Simulation summary

When MgPd6Cu5 [Cmmm] is calculated with r2SCAN meta-GGA, the color coordinate L* is 82, the a* value is 0.00, the CIELAB b* is 4 and the CIELAB chroma is 4.
When Cu2Pt5Si [Pbam, no. 55] is calculated with r2SCAN meta-GGA, the plasma frequency is 3.90 eV, the root-mean-square Fermi velocity is 3.85 ×10⁵ m/s, the product of electrical resistivity ρ and carrier mean free path λ is 14.2 ×10⁻¹⁶ Ω m², the min. plasma freq. is 3.59 eV, the Drude plasma energy (maximum over directions) is 4.18 eV and the electrical resistivity times electron mean free path (ρ·λ) for transport along the best axis is 13.3 ×10⁻¹⁶ Ω m².